Formula  Symmetry  Case  Theory  Result
CaAg2Sn3  P6/mmm  on the lattice of BaAg2Sn3  PBEsol  near-Fermi-level density of states (DOS, window half-width ≈ 0.2 eV) 0.406 states/eV per atom
Mg5Pt3  Cmmm  -  PBEsol  compression modulus 100 GPa
AlGaTe3  Cc  -  evGW0@r²SCAN  calculated E_gap 1.43 eV
AlBP2  P-4m2  -  r2SCAN  mean atomic volume 15.8 Å^3/atom